Calculated properties

Formula	Symmetry	Case	Functional	Remark	Result
ordered Hf₀.₆Zr₀.₄S₂	-	atomically thin sheet	RPBE	-	hole mass (harmonic mean over directions) 0.263 m_e
YLuSi₂O₇	C2/m, monoclinic	-1.5% biaxial strain in (100), no Poisson relaxation	PBEsol	-	hole mass (harmonic mean over directions) 2.880 m_e; energy relative to the unstrained cell 6.891 meV/atom; mean in-plane stress, positive in tension -5.456 GPa
tantala	Cmmm, orthorhombic	-	RPBE	-	hole mass (harmonic mean over directions) 2.160 m_e
Sc₂InAlN₄	Cmmm, orthorhombic	-	LAK	-	hole mass (harmonic mean over directions) 0.372 m_e
Li₃BiO₄	Pmn2₁, orthorhombic	-	r2SCAN	-	hole mass (harmonic mean over directions) 1.192 m_e
cubic perovskite STO	-	-	PBEsol	doubtful	hole mass (harmonic mean over directions) 1.122 m_e
MgCu2SiSe4	Pmn21	-4.5% uniaxial strain along [100], other dimensions held	revTPSS	-	hole mass (harmonic mean over directions) 0.481 m_e
Pb₂BiNbO₆	Pmm2, orthorhombic	under 2 GPa pressure	PBEsol	doubtful	hole mass (harmonic mean over directions) 1.399 m_e
Sn2Ge2SSe3	Pm	+1.5% biaxial strain in the (001) plane	r2SCAN+rVV10	-	hole mass (harmonic mean over directions) 0.769 m_e; energy relative to the unstrained cell 2.774 meV/atom; mean in-plane stress, positive in tension 1.150 GPa
InGaO₃	R3̄, rhombohedral	(0001) plane strained biaxially by +1.6%	GLLB-SC	-	hole mass (harmonic mean over directions) 2.318 m_e
BrF3	Cmc21	-0.5% biaxial strain in the (001) plane	PBE+D3(BJ)	-	hole mass (harmonic mean over directions) 2.041 m_e
silver(I) nitrate	R3m, rhombohedral	-	r2SCAN	-	hole mass (harmonic mean over directions) 2.145 m_e